First-principles data

compound  symmetry  case  theory  remark  result
TaVW2  Fm-3m  -  PET-MAD-S 1.6 (machine-learned potential)  -  shear modulus (Hill average) 62.75 GPa; Young's modulus (Hill average) 171.0 GPa; elastic constant C11 294.6 GPa; elastic constant C12 163.0 GPa; elastic constant C44 60.78 GPa; Poisson's ratio (Hill average) 0.362
RbAlSe2O8  P-3m1  -  mBJ  doubtful  hole mass (harmonic mean over directions) 2.788 m_e
InBiO4  Cmcm  -  r2SCAN+rVV10  -  volume 15 Å³ per atom
CaPb2Hf3O9  Cmmm  under 1.5 GPa  GW (G0W0@PBE)  -  calculated smallest direct gap 3.778 eV